DFT results

## clean Si(111)(2×2), adatom–rest-atom model, surface Si atom (bonded to 3 Si, and to Mo of the adsorbate; 1.2 Å below the adsorbate-free surface's top heavy atom) beside reacted MoO2Cl2 (split into ClMoO2 (on Si) and Cl (on Si)), surface concentration Γ = 0.65 nm⁻²
HSE06 ΔSCF on r2SCAN+rVV10 geometries results
remark: its lab check passed, but had no case like this; the real surface's full reconstruction is left out; other products may be lower; less sure, as electrons probably drifted into a level that the hole pulls down
Si 2p3/2 core-level binding energy (CLBE, from the surface's pre-adsorption vacuum level, aligned to one measured peak): 103.76 eV
Si 2p3/2 BE shift from the substrate signal: -0.34 eV

## bare (0001) β-Si<sub>3</sub>N<sub>4</sub>, surface Si atom (bonded to 3 N, and to F of the adsorbate; 0.2 Å below the adsorbate-free surface's top heavy atom) beside reacted hexafluorobutadiene (split into C2F3 (on N and Si), C2F2 (on N and Si) and F (on Si)), surface concentration Γ = 0.67 nm⁻²
PBEsol ΔSCF on r2SCAN+rVV10 geometries results
remark: its lab check passed, but had no case like this; the surface is metastable, as it has a lower form; other products may be lower
Si 2p3/2 core-level binding energy (CLBE, from the surface's pre-adsorption vacuum level, aligned to one measured peak): 107.72 eV
Si 2p3/2 BE shift from the substrate signal: 1.00 eV

## amorphous SiO<sub>2</sub> surface with OH at an areal density of 4.1 nm⁻², surface Si atom (bonded to 3 O, and to N of the adsorbate; 1.7 Å below the adsorbate-free surface's top heavy atom) beside adsorbed atomic N, surface concentration Γ = 0.69 nm⁻²
HSE06 ΔSCF on r2SCAN+rVV10 geometries results
remark: its lab check passed, but had no case like this; one small patch, and a learned potential made the glass; the surface is metastable, as it has a lower form; a bond of the surface opens
Si 2p3/2 core-level binding energy (CLBE, from the surface's pre-adsorption vacuum level, aligned to one measured peak): 108.67 eV
Si 2p3/2 BE shift from the substrate signal: -0.24 eV